gas-phase dissociative ionization e⁻ + Hf(NMe2)2(OEt) → Hf(NMe2)(OEt) + NMe2⁺ + 2 e⁻
functional: PBE0-D3(BJ)//ωB97X-D3(BJ)
remark: not checked against measurements; a ground state's spin is unsure; the ion is taken intact, though it has a lower isomer
thermodynamic threshold (T = 0 K): 12.43 eV

loss of one H atom from adsorbed CNH to the Co/Si-terminated CoSi2(110) surface, leaving CN* and H*
functional: r²SCAN+rVV10//rev-vdW-DF2
remark: the same calculation in rev-vdW-DF2 missed its lab check
activation energy from the adsorbed reactant: 0.65 eV

AlN, aluminum-on-nitrogen antisite, charge -1, spin 1/2, about Cs symmetry, nucleus: Al with 3 N at 1.89 to 1.90 Å and 1 Al at 2.25 Å, 2.25 Å from the atom with the most spin
functional: r²SCAN on HSE06 geometries
²⁷Al quadrupolar coupling constant: -7.67 MHz
local spin population from Voronoi analysis: 0.011 electrons

aqueous [Co(C3H10N2)(H2O)4]²⁺, octahedral, quartet, ligand bound by 2 amine N; ligand, in any protonation state: 1,3-diaminopropane
functional: ωB97M-V/SMD//B3LYP-D4 with no outer waters
lowest Wiberg bond order from Co to the ligand's amine N: 0.22
highest Wiberg bond order from Co to the ligand's amine N: 0.23
Co–OH2 Wiberg bond index: 0.14

5-fold site on the ScF3(100) surface, reaction Sc* + 3 F* + 3 HCl(g) → Sc vacancy + ScCl3(g) + 3 HF(g) at a top Sc atom (originally bonded to 5 F), 1.62 nm² cell
functional: ωB97M-V//r²SCAN+rVV10
remark: r2SCAN+rVV10 missed its lab check on which materials etch; the vacancy's form may be peculiar to r2SCAN+rVV10
net reaction energy per atom removed: 5.86 eV

amorphous Ga2O3 (a-Ga2O3), O atom (bonded to 3 Ga; 3.77 Å from the defect) at interstitial H (charge +1; as a hydroxyl; nearest metals Ga at 2.2 Å, Ga at 2.3 Å, Ga at 2.6 Å, Ga at 2.9 Å and Ga at 2.9 Å)
functional: r²SCAN
remark: not checked against measurements; a learned potential made the glass; includes a lasting rearrangement of the glass; without the cell's charged background, about 0.2 eV higher per unit of positive charge; with the core hole its sign may differ
O 1s binding energy shift in the initial-state approximation, relative to the O mean in the pristine film: 0.73 eV
initial-state oxygen 1s core-electron binding energy minus that of the same atom without the defect: 0.86 eV

clean (110) surface of tungsten, phenylphosphonic acid adsorbed, 1.13 nm² cell
functional: rev-vdW-DF2//r²SCAN+rVV10
remark: this method missed its lab check on desorption
adsorption energy for molecular (undissociated) adsorption, negative if favorable: -3.86 eV

gaseous InBr
functional: ωB97M-V//PBE0-D3(BJ)
ground-state multiplicity: 1

an O vacancy near the interface of amorphous Al2O3 on amorphous In3GaZn2O8, 4.2 Å into the amorphous Al2O3 from interface 2, at a site bonded to 3 Al
functional: TASK
remark: one site in one model; one charge is only metastable; the same calculation in HSE06 missed its lab check
defect level (+1/0) above E_V of a-In3GaZn2O8: 2.86 eV

H interstitial in amorphous In-Ga-Zn-O (In:Ga:Zn = 2:2:1), mean over sites, Fermi level at the conduction band minimum, against ½H2
functional: HSE06 (relaxed in HSE06)
remark: a learned potential made the glass; not checked against measurements
charged-state formation energy (q = +1): -0.67 eV
energy of formation at charge -1, taking only the hydride form for charge -1: 1.14 eV

oxygen vacancy in amorphous mixed In–Zn oxide, metal ratio In:Zn = 5:1, mean over samples
functional: DD-PBE0 + transition-state theory with r²SCAN prefactors
remark: a learned potential made the glass; not checked against measurements
log10 of the defect diffusion coefficient in cm²/s for charge state +2 at 100 °C: -17.1
log10 of the defect diffusion coefficient in cm²/s for charge state +2 at 200 °C: -13.8
log10 of the defect diffusion coefficient in cm²/s for charge state +2 at 300 °C: -11.6
log10 of the defect diffusion coefficient in cm²/s for charge state +2 at 400 °C: -10.2

an isolated pair of neutral Fe and Sb atoms, lowest electronic state found, head-on collision, by centre-of-mass energy
functional: scalar-relativistic r²SCAN
remark: not checked against measurements
minimum approach distance at an energy of 1000 eV: 0.616 Å
minimum approach distance at an energy of 3000 eV: 0.4419 Å

O vacancy with added H near the amorphous Al2O3/amorphous InGaZnO4 interface, 2.5 Å into the amorphous InGaZnO4 from interface 2
functional: r²SCAN
remark: one site in one model; a nearby site is lower; a lower state of another sort isn't counted; a lower structure may be missing; the passivant doesn't stay bonded at the defect; includes a wider rearrangement of the stack; its depth differs with its charge; not checked against measurements
passivation reaction energy referenced to H2 molecules, with the Fermi level at mid-gap of amorphous InGaZnO4 (negative = exothermic): -2.38 eV

reaction Ir(CO)(NO)(g) + e⁻ → Ir(CO)⁺(g) + NO(g) + 2e⁻
functional: CCSD(T)//ωB97X-D3(BJ)
remark: not checked against measurements; a large triples correction
thermodynamic threshold (T = 0 K): 11.29 eV

Ru(0001)-p(2×2)-O (θ = 1/4, hcp sites), surface Ru atom (bonded to H and 9 Ru; 1.2 Å below the adsorbate-free surface's top heavy atom; one of 2 alike) beside intact adsorbed SiMe3(NHSiMe3), coverage 0.99 per nm²
functional: RPBE ΔSCF on r²SCAN+rVV10 geometries
remark: its lab check passed, but had no case like this
ruthenium 3d5/2 electron binding energy below the Fermi level after calibration against a single experimental peak: 279.60 eV
ΔE_B(Ru 3d5/2) relative to the substrate line: -0.40 eV

WS2/MoS2/WS2 trilayer with AbA BcB CbC stacking (bottom to top), sites lettered from the bottom, anions in capitals, strained to a common lattice
functional: rev-vdW-DF2
remark: not checked against measurements
cell parameter a: 3.168 Å
binding energy per interface between layers: 22.72 meV/Å^2
dipole potential step (upper vacuum relative to lower vacuum): -63.5 mV
out-of-plane 2D polarization (positive upward): -0.562 pC/m